Ta<sub>5</sub>W<sub>4</sub>Pt (110) (P4/mmm), 6.9 Å thick
functional: SG4
density of states within about 0.2 eV of the Fermi level: 0.954 states/eV per atom